Calculated properties

Calculations on Co₅Pd₃ [R3m, No. 160] (under 10 GPa pressure) with r2SCAN yield a mean atomic volume of 12.0 Å³/atom.

Calculations on Au₃NbSeTe₃ [R3m, No. 160] with PBEsol yield a ρ of 8.236 g/cm^3, a mean NN distance of 2.594 Å, a lattice parameter a of 8.568 Å, a lattice parameter c of 10.90 Å and a ⟨dNN⟩ (Au site, 6-fold coordination) of 2.798 Å.